Computed values

MoSi₂ (molybdenum disilicide) (space group No. 139), Cu(Mo) / optB86b-vdW on r²SCAN geometries (remark: not checked against measurements; may not be converged with the cell's size) / Cu impurity formation energy, referenced to bulk Cu and bulk Mo 3.13 eV
reaction RhOCl(g) + e⁻ → RhO(g) + Cl⁻(g) / CCSD(T)//ωB97X-D3(BJ) (remark: not checked against measurements; some of this molecule's thresholds have a large triples correction) / 0 K thermochemical threshold energy -0.21 eV